DFT results

Task: estimate the r2SCAN meta-GGA result for an Ag₃Au₂(10-2) slab [P-1].
Answer: surface energy 0.9 J/m²

Q: What does r²SCAN+rVV10 give for Hf5Pb2 [Cmcm]?
A: The density is 13.64 g/cm³, the energy above competing phases is 25 meV/atom, the cohesive energy is 5.80 eV/atom and the states at Fermi level is 0.55 per eV per atom.

Task: estimate the r2SCAN meta-GGA result for Ta₂Fe₃Ge [R-3m].
Answer: calculated band gap 0.0 eV

Q: What does r²SCAN+rVV10 give for ordered InAs₀.₂₅P₀.₇₅ [I-42m]?
A: The shear modulus is 32 GPa and the Young's modulus is 84 GPa.

Task: estimate the isotropic Eliashberg theory in r²SCAN result for Ba₆RhPt₂ [Pnnm].
Answer: superconducting temperature by isotropic Eliashberg theory in r2SCAN 0.0 K

Task: estimate the r2SCAN meta-GGA result for Co₃Be₂B [Cmcm] (remark: the magnetic order is undecided).
Answer: net moment 0.4 μB per atom

Q: What does Boltzmann equation in PET-MAD, on a structure that the potential relaxed and DFT didn't give for La2ZnO4 [Pnma] (temperature: 300)?
A: The share of the lattice thermal conductivity that is tunnelling between modes at 300 K by the Boltzmann equation in a learned potential is 13.37 %, the share of the heat-carrying phonons' scattering that is by four-phonon collisions at 300 K by the Boltzmann equation in a learned potential is 7.4 %, the free path beyond which half of the heat is carried at 300 K by the Boltzmann equation in a learned potential is 22.0 nm, the lattice thermal conductivity along a at 300 K by the Boltzmann equation in a learned potential is 2.82 W/(m K), the lattice thermal conductivity along b at 300 K by the Boltzmann equation in a learned potential is 4.18 W/(m K) and the lattice thermal conductivity along c at 300 K by the Boltzmann equation in a learned potential is 1.97 W/(m K).

Task: estimate the the bands' velocities (r²SCAN, with PBEsol's spin-orbit correction) result for AuInAl [P4/nmm].
Answer: plasma energy in r2SCAN, with any correction for spin-orbit coupling 6.71 eV

Q: What does DFT (PBEsol) give for a LaMg₂Bi₂(10-11) slab [P-3m1]?
A: The surface energy is 0.4 J/m².

Task: estimate the r2SCAN meta-GGA result for Y₃SnC [Pm-3m].
Answer: volume 23 Å³ per atom

Task: estimate the HSE06 hybrid DFT result for ZnGaAlS₄ [I-4].
Answer: volume 21 Å³ per atom

Task: estimate the r2SCAN meta-GGA result for anatase TiO2 [I41/amd].
Answer: density 3.88 g/cm³, energy above competing phases -151 meV/atom and cohesive energy 6.78 eV/atom
In experiments on it, the density is 3.9 g/cm³ (anatase) and the cohesive energy is 6.5625 eV per atom (anatase, 0 K).